{"formula": "clean (110) facet of Mo", "case": "reaction [C4H9S]* + InCp → C5H5* + [C4H9S]In (InCp = (cyclopentadienyl)indium) at a full inhibitor layer of butanethiol (bound by BuSH → C4H9S* + ½ H2; 5.9 per nm²), lateral cell area: 1.54 nm²", "xc": "r²SCAN+rVV10", "remark": "an unconfirmed saddle", "Bader charge of the reacting Mo atom at the transition state [e]": 0.13, "Bader charge of the reacting S atom at the transition state [e]": -0.69, "Bader charge of the reacting In atom at the transition state [e]": 0.46}
{"formula": "bare TiN(100)", "case": "reaction Mo(CO)6 → Mo(CO)5* + CO* at a full inhibitor layer of iodoethane (bound by EtI → C2H5* + I*; 1.7 per nm²), 1.78 nm² cell", "xc": "r²SCAN+rVV10", "remark": "the inhibitors move aside, over an unknown barrier", "Bader charge of the reacting Mo atom at the transition state [e]": 1.41, "Bader charge of the reacting C atom at the transition state [e]": 0.75}
{"formula": "Cu₂O(100) with 5.6 bridging OH per nm² (a model of copper's native oxide), carrying the product of O-H* + MoOCl₄ → O-MoOCl₃* + HCl", "case": "reaction MoOCl3* + H2 → MoHOCl2* + HCl, lateral cell area: 1.43 nm²", "xc": "r²SCAN+rVV10", "remark": "the precursor's own reaction is doubtful", "Bader charge of the reacting Mo atom at the transition state [e]": 2.20, "Bader charge of the reacting Cl atom at the transition state [e]": -0.50}
{"formula": "O-MoO₂Br*-bearing amorphous Ta₂O₅ surface with 4.7 OH per nm², made by O-H* + MoO₂Br₂ → O-MoO₂Br* + HBr", "case": "reaction MoO2Br* + H2 → MoHO2* + HBr, lateral cell area: 1.27 nm²", "xc": "r²SCAN+rVV10", "remark": "one patch of a glass that a learned potential made; the precursor's own reaction is doubtful; the slab has a lower form", "Bader charge of the reacting Mo atom at the transition state [e]": 2.55, "Bader charge of the reacting Br atom at the transition state [e]": -0.43}
{"formula": "amorphous HfO2 with 6.7 OH per nm², carrying the product of Mo(cht)(CO)3 → Mo(cht)(CO)2* + CO", "case": "reaction Mo(cht)(CO)2* + H2 → Mo(cht)(CO)(H2)* + CO (with further changes of bonds), 1.19 nm² cell", "xc": "r²SCAN+rVV10", "remark": "one patch of a glass that a learned potential made; the precursor's own reaction is doubtful; the reference surface relaxed to a lower form; the surface rearranged as it relaxed", "Bader charge of the reacting Mo atom at the transition state [e]": 1.30, "Bader charge of the reacting C atom at the transition state [e]": 1.16}
{"formula": "disordered RuO2 layer on Ru(0001), with 3.8 OH per nm² (a model of ruthenium's native oxide), carrying the product of O-H* + Mo(NMe2)4 → O-Mo(NMe2)3* + HNMe2", "case": "reaction Mo(NMe2)3* + H2 → MoH(NMe2)2* + HNMe2, lateral cell area: 1.57 nm²", "xc": "r²SCAN+rVV10", "remark": "one patch of a glass that a learned potential made; the precursor's own reaction is doubtful", "Bader charge of the reacting Mo atom at the transition state [e]": 2.31, "Bader charge of the reacting N atom at the transition state [e]": -1.14}
{"formula": "wurtzite CoO(0001) with 5.7 bridging OH per nm² (a model of cobalt's native oxide), carrying the product of MoOF4 → MoOF3* + F*", "case": "reaction MoOF3* + H2 → MoHF3(OH)*, 1.40 nm² cell", "xc": "r²SCAN+rVV10", "remark": "the precursor's own reaction is doubtful", "Bader charge of the reacting Mo atom at the transition state [e]": 2.66, "Bader charge of the reacting O atom at the transition state [e]": -1.15}